DFT results

Task: estimate the hybrid DFT (HSE06) result for tetragonal CsPb2F5 in No. 139 (+1.6% [100] uniaxial strain).
Answer: calculated direct band gap 4.816 eV

Task: estimate the DFT (r2SCAN) result for orthorhombic Rb2PdTe2 in No. 71.
Answer: softest optical mode frequency at q = 0 (negative if unstable) 44.17 cm⁻¹, κl,avg (300 K) 1.493 W/mK and Tr(κL)/3 at 300 K with zero isotopic mass variance 1.503 W/mK

Q: What does HISS give for MgCd3S4 in R3m?
A: The calculated direct band gap is 2.954 eV.

Task: estimate the DFT-PBEsol result for KGaSi in P63/mmc.
Answer: single-crystal elastic constant C33 46.00 GPa, single-crystal elastic constant C44 13.68 GPa, isotropic Poisson ratio (VRH) 0.204, polycrystalline longitudinal sound velocity 4.981 km s⁻¹, polycrystalline transverse sound velocity 3.036 km s⁻¹ and elastic-constant Debye temperature TD 335.0 K

Task: estimate the hybrid DFT (HSE06) result for rhombohedral Ba6MgZnO8 in No. 155.
Answer: calculated direct band gap 3.435 eV

Task: estimate the RPA@r2SCAN result for tetragonal NbNi4 in No. 87.
Answer: formation energy -0.16 eV/atom

Task: estimate the MACE-MPA-0 (machine-learned potential) result for tetragonal LaAu2Zn2 in No. 139 (remark: without LO-TO splitting).
Answer: maximum zone-center phonon frequency (no LO-TO splitting) 142 cm⁻¹

Q: What does HISS+SOC give for tetragonal VTa2B2 in No. 127?
A: The calculated bandgap energy is 0.00 eV.

Task: estimate the HSEsol result for tetragonal BaTa2O6 in No. 123.
Answer: calculated direct band gap 3.845 eV
When BaTa2O6 (tetragonal, P4/mbm) is measured, the band gap is 3.8 eV.

Q: What does DFT (r2SCAN) give for tetragonal CoAlGe in No. 129 (biaxially strained by +1% in the (110) plane)?
A: The density of electronic states g(E) within roughly 0.2 eV on either side of the Fermi level is 0.334 states/eV per atom, the spin polarization ratio near the Fermi energy is 19.14 %, the largest local spin magnetic moment μ_spin is 0.672 μB, the E(ε) − E(0) is 2.574 meV per atom and the ⟨σ∥⟩ (tension positive) is 2.845 GPa.

Q: What does DFT (r2SCAN) give for monoclinic BaMg4O5 in No. 12?
A: The harmonic average of the effective mass of holes over crystal directions is 1.057 mₑ.

Task: estimate the rigid-ion Morse (force field) result for orthorhombic SiO2 in No. 72 (biaxially strained by -3.6% in the (010) plane).
Answer: E(ε) − E(0) 15.43 meV per atom and ⟨σ∥⟩ (tension positive) -5.998 GPa